DFT results

| Formula | Symmetry | Method | Result |
|---|---|---|---|
| AgCuCs4P2 | C2/m, No. 12 | r2SCAN+rVV10 | electron effective mass m* along a direction tilted 6° from the reciprocal axis a* 0.31 m_0; effective mass mn* for electrons 6° away from the c axis 0.42 m_0; me* along b 0.52 m_0 |
| KNa2O2H | I4mm, No. 107 | r2SCAN | electron eff. mass (ab plane) 0.43 m_0; electron mass parallel to the c-axis 0.39 m_0 |
| Mo2ZnMgN4 | P-3m1, No. 164 | r2SCAN | electron eff. mass (ab plane) 1.1 m_0; electron mass parallel to the c-axis 0.47 m_0 |
| C8H6O5Zn | Pca2_1, No. 29 | r2SCAN+rVV10 | electron mass parallel to the c-axis 3.0 m_0; me* along b 5.0 m_0; effective electron mass in the a direction 6.4 m_0 |